Sc4TiN4 [I4/m] by r2SCAN → shear modulus 123 GPa, Young's modulus 301 GPa
GeSb$_2$S$_4$(10-17) slab [R3m] by r²SCAN+rVV10 → surface energy 0.3 J/m2
double perovskite Ba$_2$HoNbO$_6$ by r²SCAN0 → formation energy -3.5 eV/atom
CdAlSbTe [R3m], temperature: 600, bands: hse06, doping: 20 by r²SCAN's bands fitted to HSE06's (with spin-orbit coupling) → band gap of the bands used, in HSE06 with spin-orbit coupling, negative for an overlap 1.52 eV
Zr2N2S [P63/mmc] by r²SCANh → net magnetic moment 0.0 μB/atom
DyICl$_2$ [C2/m] by r²SCAN+rVV10 → formation energy -2.3 eV/atom
Pb$_2$MgO$_5$ [Cmcm], temperature: 300 by HSE06 → lattice thermal conductivity along c at 300 K by the Boltzmann equation in HSE06 6.62 W/(m K)
SrSnS$_3$ [Pnma] by strained cells' stresses (r²SCAN+rVV10) → longitudinal modulus, as AMSET was given it 104 GPa